Computed values

According to r²SCAN + transition-state theory, H_i in a-Ga2O3 (180-atom sample no. 5) (remark: a learned potential made the glass; not checked against measurements) has a ratio of proton to deuteron diffusion coefficients at 100 °C of 1.5.